NiSc (Pm-3m) was studied in DFT (r2SCAN) (remark: without LO-TO splitting), where its top optical phonon equals 202 cm⁻¹.